DFT results

An O atom (bonded to 1 In and 2 Ga; 3.67 Å from the defect) at an O vacancy (charge +2; the missing O was bonded to 1 In, 1 Ga and 2 Zn; nearest metals Zn at 2.1 Å, Zn at 2.3 Å, In at 2.5 Å, Zn at 3.0 Å and Ga at 3.1 Å) in a-InGaZnO4 cooled at a rate of 3 × 10¹² K/s was studied in r2SCAN (remark: such values missed their lab check; a learned potential made the glass; includes a lasting rearrangement of the glass), where its C_Q (e²qQ/h) of ¹⁷O equals 5.34 MHz and its EFG tensor asymmetry equals 0.49.
Within r2SCAN, an O atom (bonded to 1 In, 1 Ga and 1 Zn; 2.96 Å from the defect) at an O vacancy holding one H (charge -1; as H on metal; the missing O was bonded to 2 Ga and 1 Zn; nearest metals Ga at 1.6 Å, Zn at 2.0 Å, In at 3.0 Å, Zn at 3.2 Å and Zn at 3.4 Å) in amorphous InGaZnO_x (In/Ga/Zn molar ratio 1/1/2) (remark: such values missed their lab check; a learned potential made the glass; it may ionize in a larger cell; metals trap two of the electrons, and in HSE06 such forms are almost never as stable as charge +1; includes a lasting rearrangement of the glass) is found to have a C_Q (e²qQ/h) of ¹⁷O of 4.93 MHz and an EFG tensor asymmetry of 0.45.
An O atom (bonded to 3 In and 1 Zn; 2.85 Å from the defect) at interstitial H (charge +1; as a hydroxyl; nearest metals Zn at 2.5 Å, Ga at 2.5 Å, In at 2.6 Å, In at 2.8 Å and In at 2.9 Å) in amorphous InGaZnO_x (In/Ga/Zn molar ratio 3/1/2) was studied in HSE06 on r2SCAN geometries (remark: such values missed their lab check; a learned potential made the glass), where its C_Q (e²qQ/h) of ¹⁷O equals 1.66 MHz.
Within LAK on r2SCAN geometries, an O atom (bonded to 3 In and 1 Ga; 2.65 Å from the defect) at an O vacancy (charge 0; the missing O was bonded to 3 In; nearest metals In at 1.3 Å, In at 1.9 Å, In at 2.5 Å, In at 3.6 Å and In at 3.6 Å) in amorphous InGaZnO_x (In/Ga/Zn molar ratio 10/1/1) (remark: such values missed their lab check; a learned potential made the glass; includes a lasting rearrangement of the glass) is found to have a C_Q (e²qQ/h) of ¹⁷O of 2.37 MHz.
Within LAK on r2SCAN geometries, an O atom (bonded to 4 In; 3.68 Å from the defect) at interstitial H (charge +1; as a hydroxyl; nearest metals In at 2.9 Å, In at 2.9 Å, In at 2.9 Å, In at 3.1 Å and In at 3.1 Å) in amorphous In2O3 (a-In2O3) (remark: such values missed their lab check; a learned potential made the glass) is found to have a C_Q (e²qQ/h) of ¹⁷O of -2.65 MHz.
Within r2SCAN, an O atom (bonded to 3 In and 1 Ga; 2.78 Å from the defect) at an O vacancy (charge +2; the missing O was bonded to 4 In; nearest metals In at 2.0 Å, In at 2.2 Å, In at 2.3 Å, In at 3.0 Å and Ga at 3.2 Å) in amorphous In-Ga-O with In:Ga = 3:1 (remark: such values missed their lab check; a learned potential made the glass) is found to have a C_Q (e²qQ/h) of ¹⁷O of 4.35 MHz and an EFG tensor asymmetry of 0.71.
Within HSE06 on r2SCAN geometries, an O atom (bonded to 2 In and 2 Zn; 3.64 Å from the defect) at interstitial H (charge -1; as a hydroxyl; nearest metals Zn at 2.5 Å, Ga at 2.8 Å, In at 2.8 Å, In at 3.0 Å and In at 3.0 Å) in amorphous In-Ga-Zn oxide (In:Ga:Zn = 2:1:1) (remark: such values missed their lab check; a learned potential made the glass; it may ionize in a larger cell; metals trap two of the electrons, and in HSE06 such forms are almost never as stable as charge +1) is found to have a C_Q (e²qQ/h) of ¹⁷O of -1.74 MHz.
An O atom (bonded to 1 In, 1 Ga and 2 Zn; 3.79 Å from the defect) at interstitial H (charge +1; as a hydroxyl; nearest metals Zn at 2.6 Å, Ga at 2.7 Å, Zn at 2.8 Å, Zn at 2.8 Å and In at 2.9 Å) in amorphous InGaZnO_x (In/Ga/Zn molar ratio 5/1/6) was studied in r2SCAN (remark: such values missed their lab check; a learned potential made the glass), where its C_Q (e²qQ/h) of ¹⁷O equals -1.87 MHz and its EFG tensor asymmetry equals 0.21.
Within HSE06 on r2SCAN geometries, an O atom (bonded to 1 Ga and 3 Zn; 3.83 Å from the defect) at interstitial H (charge +1; as a hydroxyl; nearest metals Ga at 2.3 Å, Ga at 2.3 Å, Zn at 2.7 Å, In at 2.8 Å and Zn at 3.0 Å) in amorphous InGaZnO_x (In/Ga/Zn molar ratio 2/1/2) (remark: such values missed their lab check; a learned potential made the glass) is found to have a C_Q (e²qQ/h) of ¹⁷O of -1.38 MHz.